{"compound": "C₇H₄Cl₂O", "space_group": "P2₁", "system": "at 2 GPa", "method": "DSH", "computed band gap [eV]": 4.70}
{"compound": "Ta-Ti-W-Mo compound TaTiW₂Mo₂", "space_group": "I4/mmm", "method": "HSEsol", "computed band gap [eV]": 0.00}
{"compound": "CSi5", "space_group": "P2/c", "method": "PBEsol", "volume [Å³ per atom]": 16.2}
{"compound": "Fe₂ZnSi (iron zinc silicide)", "space_group": "P4/mmm", "system": "+1.5% uniaxial strain along [001]", "method": "TM", "density of states within about 0.2 eV of the Fermi level [states/eV per atom]": 0.893, "mean Fermi velocity [10⁵ m/s]": 2.830, "spin polarisation near the Fermi level [%]": -69.04, "largest spin moment on one atom [μB]": 0.719, "energy relative to the unstrained cell [meV/atom]": 1.299, "uniaxial stress, positive in tension [GPa]": 2.510}
{"compound": "Cr-Pt-In compound CrPt₂In", "space_group": "P4/mmm", "system": "+2.4% biaxial strain in the (001) plane, other dimensions held", "method": "r²SCAN", "mean distance to the nearest neighbour [Å]": 2.849, "shortest distance from Cr to its first shell of neighbours [Å]": 2.849, "longest distance from Cr to its first shell of neighbours [Å]": 2.986}
{"compound": "Hf-Au-Cd compound HfAu₄Cd", "space_group": "C2/m", "method": "LDA", "density of states within about 0.2 eV of the Fermi level [states/eV per atom]": 0.319}
{"compound": "Cd₄Hg₃S₆Se", "space_group": "R3m", "method": "PET-OMat-S (machine-learned potential)", "volume [Å³ per atom]": 27.0}
{"compound": "Mn-Fe-Co-Ni compound MnFe₂CoNi", "space_group": "Fmm2", "system": "-1% uniaxial strain along [010]", "method": "r²SCAN", "density of states within about 0.2 eV of the Fermi level [states/eV per atom]": 0.977, "spin polarisation near the Fermi level [%]": 5.10, "largest spin moment on one atom [μB]": 2.614}